Ba2Pb2HfZr3O12 (space group P-4m2) / LDA (remark: doubtful: it includes the strain energy of another functional's geometry) / ΔH_mix relative to BaPbHf2O6 (Fm-3m) and BaPbZr2O6 (Fm-3m): 0.035 meV/atom